Crystal, Symmetry, System, Theory, Remark, Result, experiment
K2LiOCl, P4/mmm, -, HSE06, -, theoretical energy band gap 3.70 eV, -
SnHfSiGeO7, P1, -, r2SCAN, -, εs 20.6, -
Ni₂GeO₄ (nickel germanate), #227, -, PBEsol+SOC, -, total magnetic moment per atom 0.57 Bohr magnetons per atom, -
zirconium cobalt boride ZrCo₃B, #221, -, PBEsol, -, incompressibility 230 GPa, -
Sn2Ge2Te7Se, P1, -, PBEsol, -, E_form -0.03 eV/atom, -
Zn₂Ge₂P₃Sb, #5, "-3.6% uniaxial deformation along [010], cell otherwise fixed", HSE06, -, avg. NN distance rNN 2.361 Å; d_min(Sb–first shell) 2.564 Å; d_max from Sb to its first coordination shell 2.571 Å, -
Ge₄C, #160, "biaxial ε∥ = +3%, (0001) plane", PBEsol, -, volume per atom 19.2 A^3/atom, -
manganese germanide Mn₃Ge, #139, "biaxial ε∥ = +1%, (100) plane", PBEsol, not the ground state, mean density of states in a window of roughly ±0.2 eV centred on EF 0.762 states/eV per atom; average vF 2.561 10⁵ m/s; DOS spin polarization near EF -9.27 %; highest spin moment of any atom 1.795 μ_B; energy difference ΔE with respect to the unstrained lattice 1.813 meV/atom; mean in-plane normal stress in the tension-positive convention 2.316 GPa, "unstrained Mn3Ge (D0_22, I4/mmm): ordered moment = 1.9 μB (for Mn, 298 K, composition Mn3.4Ge, site II)"